First-principles data

1. monoclinic ordered Rb₀.₅Na₀.₂₅Li₀.₂₅CaI₃ (space group No. 12): r2SCAN+rVV10 V/N 42 Å3/atom